Computed values

## Mg$_2$RuFeO$_6$ in R3, rhombohedral, ordered R3 structure with 23% unlike-atom pairs
rVV10 results
remark: doubtful: it includes the strain energy of another functional's geometry
E$_{form}$: -1.9 eV per atom

## Hf$_3$Ru$_4$N$_7$ in C2/m, monoclinic
vdW-DF2 results
remark: doubtful: it includes the strain energy of another functional's geometry
E$_{form}$: -0.4 eV per atom